First-principles data

According to DFT-r2SCAN, P solute at the Σ7(21-30)[0001] STGB in hcp Ru (one solute per 0.61 nm² of boundary area) (remark: only its sign was checked against measurements; the host has moments that may be an artifact) has a Rice-Wang change in work of separation per solute atom, solute at its most stable site on either fracture surface (negative if embrittling) of -1.08 eV and a solute-induced change in work of separation, with the solute at its most stable site on either fracture surface of -0.28 J m-2.

According to RPBE, S impurity in the Σ27 (115)/[1-10] symmetrical tilt grain boundary of fcc Cu (one solute per 1.00 nm² of boundary area) (remark: only its sign in r2SCAN was checked against measurements; the fracture surfaces are metastable) has a change in Griffith work of interfacial separation per solute atom (Rice-Wang, negative if embrittling), solute kept at the site where cleavage finds it of -1.54 eV.

According to RPBE, F at the coincidence-site interface joining W(001) to TiN(001) (area per solute 0.80 nm², supercell with 8:9 surface cells, rotation angle 45°, in-plane strains in TiN of -0.2% and -0.2%) (remark: the same calculation in r2SCAN missed its lab check; an idealized interface, with no sites tried inside the TiN) has a Rice-Wang change in work of separation per solute atom, solute on the TiN fracture surface (negative if embrittling) of -1.84 eV.

According to DFT-PBEsol, the O-doped (11-21)[1-100] symmetric tilt GB in hcp Ti (one solute per 0.74 nm² of boundary area) (remark: only its sign in r2SCAN was checked against measurements; the host has moments that may be an artifact) has a Rice-Wang change in work of separation per solute atom, solute at its most stable site on either fracture surface (negative if embrittling) of 0.01 eV.